Task: estimate the r²SCAN with semicore states result for an In atom (bonded to 5 O at 2.10 to 2.13 Å) in amorphous In-Ga-Zn-O (In:Ga:Zn = 3:1:2) (defect-free quenched configuration #4) (remark: such values missed their lab check, which had only other elements; a learned potential made the glass).
Answer: quadrupole coupling C_Q of ¹¹⁵In 352 MHz

Task: estimate the DLPNO-CCSD(T)/CBS//B3LYP-D4 plus ωB97M-V/SMD solvation result for the aqueous oxidation of the Si-Si bond of SiH3-SiH3 (a cluster model of silicon) by H2O2 (3 further explicit waters, etchant at 1 mol/L, multistep oxidation) (remark: this method missed its lab check; the change with temperature is unreliable).
Answer: log10 of the Eyring rate per bond in s⁻¹ (80 °C, 1 mol/L of etchant) -9.8

Q: What does PBEsol on HSE06 geometries give for an O vacancy (charge -2; 4.4 Å into the amorphous Al2O3 from the interface; nearest its centre are Al at 1.5 Å, Al at 1.6 Å and Al at 1.7 Å) in a stack of amorphous Al2O3 on amorphous SiO2 (remark: atoms' shifts narrowly missed their lab check; one small model of the interface; includes a wider rearrangement of the stack)?
A: The initial-state Al 2p binding-energy shift caused by the defect (one atom 1.5 Å from the defect's centre) is -0.58 eV, the initial-state Al 2p binding-energy shift caused by the defect (one atom 1.6 Å from the defect's centre) is -0.94 eV, the initial-state Al 2p binding-energy shift caused by the defect (one atom 1.7 Å from the defect's centre) is -1.09 eV, the initial-state O 1s binding-energy shift caused by the defect (one atom 1.9 Å from the defect's centre) is -0.25 eV, the initial-state O 1s binding-energy shift caused by the defect (one atom 2.5 Å from the defect's centre) is -0.80 eV and the initial-state O 1s binding-energy shift caused by the defect (one atom 2.7 Å from the defect's centre) is -0.89 eV.

Q: What does DD-RSH-CAM give for Zn_{Ta} in Aurivillius-phase strontium bismuth tantalum oxide [Cmc21] (remark: this charge state isn't settled)?
A: The distance from the Zn atom to its nearest neighbour, O (charge +3) is 1.93 Å, the displacement of the Zn atom from the lattice site (charge +3) is 0.30 Å, the distance from the Zn atom to its nearest neighbour, O (charge +2) is 1.95 Å, the displacement of the Zn atom from the lattice site (charge +2) is 0.32 Å, the distance from the Zn atom to its nearest neighbour, O (charge 0) is 1.92 Å and the displacement of the Zn atom from the lattice site (charge 0) is 0.34 Å.

Q: What does r²SCAN+rVV10 give for wurtzite Al0.75Sc0.25N with 18.8% Ca on the cation sublattice compensated by V_N on 6.25% of N sites (fully relaxed Al27Sc12Ca9N45 supercell, one special quasi-random structure)?
A: The mean Bader charge of Al is 2.48 e, the mean Bader charge of Ca is 1.43 e, the mean Bader charge of Sc is 1.88 e and the mean Bader charge of N is -2.27 e.

Q: What does optB88-vdW//rev-vdW-DF2 give for the surface reaction IrCl(CO)3_ads → Ir(CO)3_ads + Cl_ads on single-crystal Ir(111) (remark: the same calculation in rev-vdW-DF2 missed its lab check; it probably has a faster way to split)?
A: The activation barrier from the adsorbed reactant is 0.15 eV and the energy of the transition state relative to the gas-phase reactant is -3.09 eV.

Q: What does ωB97M-V without VV10//ωB97X-D3(BJ) give for gaseous GaMe(NMe2) (name: (dimethylamido)(methyl)gallium) (remark: not checked against measurements)?
A: The mean static electronic polarizability is 12.9 Å³.

Q: What does r²SCAN+rVV10 give for SiH4 adsorbed on AlN(0001) with NH2 on 3/4 of the top Al atoms and NH3 on the remaining 1/4 (intact molecule, surface coverage 1.00 nm^-2) (remark: the slab has an unscreened polarization field)?
A: The shortest nonbonded distance from adsorbate Si to surface N is 3.29 Å and the largest change in Si-H bond length on adsorption is 0.004 Å.

Task: estimate the ωB97M-V/SMD//B3LYP-D4 result for the aqueous cleavage of the Si-Ge bond of Si(OSiH3)2(GeH3)-GeH3 (a cluster model of SiGe under its native oxide) by water (+3 explicit H2O, pure H2O, direct, no adduct) (remark: this method missed its lab check; ωB97M-V's barriers for Ge and SiGe are far above those from measured etch rates).
Answer: gas-phase electronic part of the Gibbs energy barrier at 25 °C 138.3 kJ/mol, continuum solvation part of the Gibbs energy barrier at 25 °C -107.7 kJ/mol, zero-point part of the Gibbs energy barrier at 25 °C -5.9 kJ/mol, thermal enthalpy part of the Gibbs energy barrier at 25 °C -0.2 kJ/mol and entropic (-TΔS) part of the Gibbs energy barrier at 25 °C 47.4 kJ/mol

Q: What does r²SCAN + SOC give for B33 ZrAl (remark: not checked against measurements)?
A: The electron-phonon coupling constant λ is 0.445, the transport electron-phonon coupling constant λ_tr (along a) is 0.624, the transport electron-phonon coupling constant λ_tr (along b) is 0.462, the transport electron-phonon coupling constant λ_tr (along c) is 0.451 and the logarithmic average phonon energy ω_log is 16.4 meV.

Task: estimate the RPBE ΔSCF on r²SCAN+rVV10 geometries result for a surface Cu atom (bonded to 9 Cu, and to Si of the adsorbate; level with the adsorbate-free surface's top heavy atom; one of 3 alike) beside reacted SiCl2 (split into ClSi (on Cu) and Cl (on Cu)) on clean Cu(111) (surface concentration Γ = 1.14 nm⁻²) (remark: its lab check passed, but had no case like this; other products may be lower).
Answer: core-level Cu 2p3/2 binding energy (from the Fermi level, calibrated to one measured line) 933.08 eV and core-level Cu 2p3/2 binding-energy shift (relative to the substrate's own line) 0.27 eV

Task: estimate the r²SCAN + SOC result for B33 HfNi [Cmcm] (structure optimized with r2SCAN, axes chosen so that b > c > a).
Answer: mean Fermi velocity 4.14 ×10⁵ m/s

Task: estimate the GGA-PBEsol result for the polar Pca2₁ phase of Hf0.5Zr0.5O2 with 6.25 cat.% Zn and compensating vacancies on 3.12% of O sites (zero stress, one Hf15Zr15Zn2O62 SQS supercell, coherent switching path through the t-phase) (remark: not checked against measurements).
Answer: switching barrier 35.3 meV per formula unit, energy of the reversed state relative to the start, with the dopants left in place 4.9 meV per formula unit and spontaneous polarization (half the charge switched along c) 46.2 μC/cm²

Task: estimate the LDA on r²SCAN geometries result for the (110) antiphase boundary in gallium(III) antimonide [F-43m] (2×10²⁰ e⁻/cm³ in the conduction band) (remark: not checked against measurements).
Answer: fault energy 175 mJ/m²

Task: estimate the harmonic transition-state theory on RPBE//rev-vdW-DF2 result for the loss of one H atom from adsorbed COH to the Co/Si-terminated CoSi2(110) surface, leaving CO* and H*.
Answer: log10 of the forward rate constant in s⁻¹ (200 °C) 6.9, log10 of the forward rate constant in s⁻¹ (300 °C) 8.0, log10 of the forward rate constant in s⁻¹ (400 °C) 8.7 and log10 of the backward rate constant in s⁻¹ (300 °C, per site at unit coverages) -5.1

Q: What does harmonic transition-state theory on RPBE//rev-vdW-DF2 give for the reaction cyclo[CCHCHCHCHCH]* → cyclo[CCCHCHCHCH]* + H* on Mo/N-terminated β-Mo2N(001)?
A: The log10 of the forward rate constant in s⁻¹ (200 °C) is 9.8, the log10 of the forward rate constant in s⁻¹ (300 °C) is 10.4, the log10 of the forward rate constant in s⁻¹ (400 °C) is 10.9 and the log10 of the backward rate constant in s⁻¹ (300 °C, per site at unit coverages) is 8.4.

Q: What does RPBE//r²SCAN+rVV10 give for the reaction HfCp2Cl2 → Hf(C5H5)2Cl* + Cl* (HfCp2Cl2 = dichlorobis(cyclopentadienyl)hafnium) on clean Pt(111) (cell footprint 1.07 nm²) (remark: r2SCAN+rVV10 missed its lab check on barriers; a lower, reacted state exists; its electronic state is in doubt; the saddle covers only part of the step; the saddle may be that of another motion)?
A: The activation barrier (from the adsorbed state) is 0.32 eV.

Task: estimate the ωB97M-V/C-PCM//B3LYP-D4 result for the solution-phase reaction Si(OH)(CH3)2(OSiH3) + H3PO4 → Si(OH)(CH3)2(OP(O)(OH)2) + SiH3(OH) (solvent: water) (1 mol dm⁻³ in pure water, undissociated forms, no explicit solvent) (remark: checked against only a few measurements).
Answer: Gibbs energy of reaction at 25 °C 4.5 kJ/mol

Q: What does r²SCAN give for tetragonal (P42/nmc) HfO2 with Sn on 6.25% of the cation sites and uncompensated vacancies on 3.12% of the O sites (stress-free, one quasi-random Hf30Sn2O62 cell) (remark: not checked against measurements)?
A: The shortest edge of the pseudocubic cell is 5.071 Å, the middle edge of the pseudocubic cell is 5.076 Å and the longest edge of the pseudocubic cell is 5.220 Å.

Q: What does ωB97X-D3(BJ) give for gaseous GaCl2(OSiH3)⁻ (doublet, anion of: dichloro(siloxo)gallium)?
A: The Hirshfeld charge on the Ga atom is 0.23 e, the least positive Hirshfeld charge on one Cl atom is -0.38 e, the most positive Hirshfeld charge on one Cl atom is -0.36 e, the Hirshfeld charge on the siloxo ligand is -0.49 e, the Hirshfeld spin population on the Ga atom is 0.71 and the lowest Hirshfeld spin population on one Cl atom is 0.10.

Task: estimate the B2GP-PLYP-D3(BJ)//ωB97X-D3(BJ) result for gaseous SnMe(NH2)2 (name: diamido(methyl)tin) (remark: not checked against measurements).
Answer: vertical ionization energy 7.09 eV, adiabatic ionization energy 6.27 eV, vertical electron affinity 1.12 eV, adiabatic electron affinity 1.81 eV and anion vertical detachment energy 2.51 eV

Task: estimate the r²SCAN molecular dynamics result for the recoil ejection of O from the surface of adsorbate-free NiO(100) (O recoil perpendicular to and away from the surface, outermost site, 5 O–Ni surface bonds, cell area 1.38 nm², 0 K) (remark: not checked against measurements).
Answer: outward kinetic energy left to the O once it has escaped (estimated after a recoil of 7.579 eV) 0.38 eV and outward kinetic energy left to the O once it has escaped (estimated after a recoil of 9.989 eV) 2.79 eV

Q: What does HISS give for Pt_{Si} in 4H-carborundum (Si_h site, net magnetic moment 1 μB when the charge is +1 and 2 μB when it is 0) (remark: the spin is unsure; such values missed their lab check)?
A: The relaxation energy (charge +1, from the geometry of charge 0) is 0.32 eV, the Huang Rhys factor (charge +1, from the geometry of charge 0) is 5.2, the effective phonon energy (charge +1, along the +1/0 configuration coordinate) is 51 meV, the relaxation energy (charge 0, from the geometry of charge +1) is 0.33 eV, the Huang Rhys factor (charge 0, from the geometry of charge +1) is 5.2 and the effective phonon energy (charge 0, along the +1/0 configuration coordinate) is 54 meV.

Task: estimate the ωB97M-V//r²SCAN+rVV10 with a CCSD(T) cluster correction result for the etch step (*O)3SiF + HF(g) + H2O(g) → (*O)2SiF2 + *OH + H2O(g) (HF breaking the Si-O back bond, with H2O as the proton's relay) on a-SiO2, surface OH number density = 4.1 per nm² (initial Si site coordination: 1 F at 1.59 Å + 3 O at 1.60/1.62/1.63 Å, A_cell = 1.45 nm²) (remark: r2SCAN+rVV10 missed its lab check on barriers; a higher saddle may lie on the way; one patch of a glass that a learned potential made; one site of one small amorphous model; the reference surface relaxed to a lower form; the surface is metastable, as it has a lower form).
Answer: activation barrier (from the adsorbed state) 0.84 eV, transition-state energy (relative to the separated reactants) -0.34 eV and reverse barrier (from the adsorbed products) 1.26 eV

Task: estimate the LDA result for Sr-doped m-Hf0.5Zr0.5O2 (P21/c), 6.25 cat% Sr, with 3.12% compensating O vacancies (epitaxial constraint: polar phase (111), biaxial strain 0%, orientation of lowest energy for this phase, 1 SQS, Hf15Zr15Sr2O62) (remark: not checked against measurements; the monoclinic phase is strongly distorted).
Answer: shortest edge of the pseudocubic cell 5.067 Å, middle edge of the pseudocubic cell 5.137 Å and longest edge of the pseudocubic cell 5.357 Å

Task: estimate the r²SCAN on HSE06 geometries result for O_{i} in monoclinic zirconium(IV) oxide [P21/c] (charge +1, spin 1/2, about C1 symmetry, nucleus: Zr with 8 O at 2.10 to 2.30 Å, 2.19 Å from the atom with the most spin) (remark: this charge is never the stable one; the sign means little, as η is near 1).
Answer: quadrupole coupling eQVzz/h of ⁹¹Zr 32.7 MHz

Task: estimate the r²SCAN-D4//ωB97X-D3(BJ) result for the gas-phase reaction Al(CH3CH(CH3)O)(CH3)2 + SiH3NHSiH3 → Al(N(SiH3)2)(CH3)2 + CH3CH(CH3)OH (second reactant: a molecular model of an imide bridge; surface modeled: silicon nitride) (remark: not checked against measurements; the saddle lies below the separated products).
Answer: activation enthalpy at 298 K (from separated reactants, singlet path) -42.2 kJ/mol

Q: What does HSE give for O_{i} in β-trisilicon tetranitride (charge -1, spin 1/2, about Cs symmetry, nucleus: N with 3 Si at 1.74 to 1.75 Å, 2.5 Å from the atom with the most spin) (remark: this charge is never the stable one)?
A: The net p spin on the atom (in its PAW sphere) is 0.043 electrons.

Q: What does ωB97X-D3(BJ) give for gaseous RuF6 (name: ruthenium hexafluoride)?
A: The zero-point energy is 0.400 eV, the lowest harmonic wavenumber is 150 cm-1 and the highest harmonic wavenumber is 764 cm-1.

Q: What does ωB97X-D3(BJ) give for the transition-state structure for vapor-phase formation of Si(OCH3)2(CH2CH2CH3)(OSiH2OSiH2OH) and CH3OH from Si(OCH3)3(CH2CH2CH3) and HOSiH2OSiH2OH (singlet path; second reactant: a molecular model of a pair of neighbouring silanols; surface modeled: silica)?
A: The H-O distance (forming bond) is 1.13 Å and the H-O Mayer bond order (forming bond) is 0.57.

Task: estimate the r²SCAN on r²SCAN+rVV10 geometries result for a C atom (in C8H8O2Ru; bonded to O and Ru, and to 3 Mo of the surface) of reacted tricarbonyl(1,3-cyclohexadiene)ruthenium (split into C8H8O2Ru (on Mo and O) and CO (on Mo)) on Mo(110) slab with a p(2×1) array of O adatoms in threefold-coordinated hollows (½ monolayer) (surface concentration Γ = 0.89 nm⁻²) (remark: other products may be lower).
Answer: Bader charge of C (ground state) 0.44 e, Bader charge of C (with the core hole, counting its charge) -0.27 e and adsorbate's gain of Bader electrons with the core hole (which overstates the charge transfer) 1.05

Task: estimate the r²SCAN on r²SCAN+rVV10 geometries result for Gd substituting for Hf paired with an O vacancy at the 180° domain wall on (010) in polar orthorhombic (Pca2₁) HfO2 (wall conserving the tetragonal pattern and polar-layer registry, q = +1 complex involving a 3-coordinate O site, at (0, 0, 0) and (0.25, -0.25, 0.25) in the paraelectric parent cell, one per 53 Å² of wall) (remark: not checked against measurements; uncorrected for its images' field, which can attract the wall; the defect changes its form as the wall passes).
Answer: size of its energy difference between the two domains 0.066 eV